monoclinic BaH2I2O7 (space group C2/c), As_O (site 4 of 4), 1 in every 14 substituted by LDA -> total magnetization of the cell 1 Bohr magnetons, maximum site-projected spin moment 0.275 Bohr magnetons
BaHgSnS4 (space group Ama2), Bi substituting for Sn, 1 in 4 by optB88-vdW -> total magnetization of the cell 0.993 Bohr magnetons, maximum site-projected spin moment 0.185 Bohr magnetons